Simulation summary

1. SiHBr3* dissociation into SiHBr2* and Br* on the Si-terminated C49-TiSi2(021) surface (a < c < b): rev-vdW-DF2 (remark: this method missed its lab check; the saddle is mainly another motion than the bond's breaking; further bonds break past the saddle) forward activation barrier from the adsorbed reactant 0.14 eV, apparent activation energy relative to the gas-phase reactant -0.28 eV
2. reaction Rh(acac)(CO)* → Rh(acac)* + CO* on Rh(211), acac: acetylacetonate: optB88-vdW//rev-vdW-DF2 (remark: the same calculation in rev-vdW-DF2 missed its lab check) forward activation barrier from the adsorbed reactant 0.38 eV
3. CH2NCH* dissociation into CH2* and HCN* on the Hf/N-terminated HfN(100) surface: r2SCAN+rVV10//rev-vdW-DF2 (remark: the same calculation in rev-vdW-DF2 missed its lab check; the program warned about an electronic state) forward activation barrier from the adsorbed reactant 0.72 eV
4. conversion of the ring species cyclo[CCHCHCHCH]* to cyclo[CCCHCHCH]* with release of H* onto Al/Co-terminated CoAl(110): RPBE//rev-vdW-DF2 forward activation barrier from the adsorbed reactant 0.31 eV
5. reaction SiF2I2(a) → SiFI2(a) + F(a) on IrSi(011), Si termination, b < a < c axis convention: optB88-vdW//rev-vdW-DF2 (remark: the same calculation in rev-vdW-DF2 missed its lab check; only an estimate, as no saddle converged) forward activation barrier from the adsorbed reactant 0.46 eV, apparent activation energy relative to the gas-phase reactant -0.27 eV
6. CH2OH* dissociation into CH2* and OH* on the Al/Sc-terminated Al3Sc(111) surface: RPBE//rev-vdW-DF2 forward activation barrier from the adsorbed reactant 0.62 eV
7. reaction PtCl(CO)2* → PtCl(CO)* + CO* on Si-terminated PtSi(011) (axes b < a < c): optB88-vdW//rev-vdW-DF2 (remark: the same calculation in rev-vdW-DF2 missed its lab check; a bond is so stretched that an adsorbate may be little more than its pieces; the barrier may be too low, as DFT didn't follow the whole path) forward activation barrier from the adsorbed reactant 0.52 eV
8. reaction Al(C2H5)2(Cp)* → Al(C2H5)(Cp)* + C2H5* on Al/Rh-terminated RhAl(110): r2SCAN+rVV10//rev-vdW-DF2 (remark: the same calculation in rev-vdW-DF2 missed its lab check) forward activation barrier from the adsorbed reactant 0.23 eV, apparent activation energy relative to the gas-phase reactant -2.78 eV
9. the reaction C2H4* → CH2CH* + H* on Al-terminated γ-TiAl(110): optB88-vdW//rev-vdW-DF2 (remark: the same calculation in rev-vdW-DF2 missed its lab check) forward activation barrier from the adsorbed reactant 0.37 eV, apparent activation energy relative to the gas-phase reactant 0.14 eV
10. reaction C2H2* → 2 CH* on Si-terminated hexagonal MoSi2(10-11): r2SCAN+rVV10//rev-vdW-DF2 (remark: the same calculation in rev-vdW-DF2 missed its lab check; a much lower path may exist) forward activation barrier from the adsorbed reactant 1.80 eV, apparent activation energy relative to the gas-phase reactant -1.19 eV
11. cyclo[C(C(CH2)(CH3))CH(O)CHC(CH2)CHCH]_ad → cyclo[C(C(CH2)2)CH(O)CHC(CH2)CHCH]_ad + H_ad on the (0001) surface of Ru: RPBE//rev-vdW-DF2 forward activation barrier from the adsorbed reactant 0.17 eV
12. surface reaction Ta(CH3O)3(NH3)(ads) → Ta(CH3OH)(CH3O)2(NH2)(ads) on N-terminated ε-TaN(10-11): optB88-vdW//rev-vdW-DF2 (remark: the same calculation in rev-vdW-DF2 missed its lab check; the barrier may be too low, as DFT didn't follow the whole path) forward activation barrier from the adsorbed reactant 1.31 eV
13. SiF3(a) → SiF2(a) + F(a) on the Si-terminated (111) face of CoSi2: RPBE//rev-vdW-DF2 forward activation barrier from the adsorbed reactant 0.70 eV
14. the reaction OH* → H* + O* on Si-terminated tetragonal WSi2(112): RPBE//rev-vdW-DF2 (remark: the surface itself rearranges) forward activation barrier from the adsorbed reactant 1.67 eV
15. reaction MoCl* → Mo* + Cl* on Mo/N-terminated β-Mo2N(001): r2SCAN+rVV10//rev-vdW-DF2 (remark: the same calculation in rev-vdW-DF2 missed its lab check) forward activation barrier from the adsorbed reactant 0.54 eV
16. the reaction cyclo[CH(SiH2)CHCHCHCH]* → (Cp)* + SiH2* on Co/Si-terminated CoSi(100): rev-vdW-DF2 (remark: this method missed its lab check) forward activation barrier from the adsorbed reactant 0.83 eV